compound & symmetry & system & functional & result \\
\hline
TaInBa2O6 & Fm-3m & - & r2SCAN meta-GGA & rigidity modulus 89 GPa; elastic modulus (E) 226 GPa \\
Zr4Na3Se7 (10-2) surface & C2/m & - & r2SCAN meta-GGA & surface energy per unit area 0.5 J m⁻² \\
Ag2Ti2VO10P & Pna21 & - & r2SCAN+rVV10 & largest principal value of the r2SCAN BTE lattice thermal conductivity tensor at 300 K 0.97 W/m·K \\
cubic ZrP & - & spin-orbit: if heavy & r2SCAN meta-GGA & r2SCAN electron-phonon resistivity at 300 K in the lowest-resistivity direction, including any SOC correction 26.81 uOhm cm; resistivity anisotropy ρ_max/ρ_min (r2SCAN, with any spin-orbit correction) 1.00; phonon-limited resistivity at 77 K from the Ziman formula (r2SCAN, including any spin-orbit correction) 4.55 uOhm cm; (1/ρ)(dρ/dT) of the phonon-limited resistivity at 300 K in r2SCAN with any SOC correction 0.361 % per K; electron transport relaxation time τtr at 300 K (Drude model, r2SCAN, incl. any SOC correction) 4.1 fs; unscreened free-carrier plasma energy (r2SCAN meta-GGA, any SOC correction included) 6.69 eV \\